Calculated properties

When Co2ZrGe [#225] is calculated with r2SCAN, the ΔH_f is -0.42 eV/atom.
We ran PBE on LuAl2B6 [#71] and found that its shear elastic modulus is 115 GPa and its modulus of elasticity in tension is 284 GPa.
When CsIrS2 [#166] is calculated with HSE06 with spin-orbit coupling, the calculated band gap is 2.26 eV.
We ran r²SCAN+rVV10 on Rb2Ag2HfS4 [C222] and found that its ΔH_f is -1.19 eV/atom.
When MgCd3S4 [#31] is calculated with r2SCAN, the calculated band gap is 2.21 eV.
We ran r²SCAN+U on hexagonal MnScO3 and found that its ΔH_f is -3.00 eV/atom.
We ran r²SCAN+U+rVV10 on NbVF6 [I4/mmm] and found that its net magnetic moment μ is 0.00 μ_B/atom.
We ran r²SCAN+rVV10 on boron trioxide [#167] and found that its density is 2.40 g/cm^3 and its crystal binding energy relative to isolated atoms is 6.76 eV/atom. Experimentally, B2O3 (amorphous, vitreous) has a density of 1.844 g/cm³ (298 K). Experimentally, B2O3 (phase not stated) has a cohesive energy of 6.5206 eV per atom (298.15 K, enthalpy of atomisation at 298 K).
We ran r²SCAN+rVV10 on palladium tetrafluoride [#65] and found that its ΔH_f is -1.29 eV/atom.
We ran r²SCAN+U+rVV10 on NbWCl6 [#5] and found that its calculated direct gap E_g^dir is 0.68 eV.
We ran r²SCAN+U on SrLaTi2O6 [#44] and found that its atomic volume is 12.1 Å3/atom.
We ran the learned potential PET-MAD, at its own relaxed structure and not DFT's on Cs3ZrAs2 [Ibam] and found that its MLIP-relaxed volume is 41.82 Å3/atom, its MLIP formation energy (MLIP-relaxed structures) is -0.742 eV/atom and its energy relative to competing phases from a machine-learning potential at its own optimized geometries is 51 meV atom⁻¹.